* ScCs2I5 (#123): PBEsol (remark: without LO-TO splitting) highest Γ-point phonon frequency 208 cm-1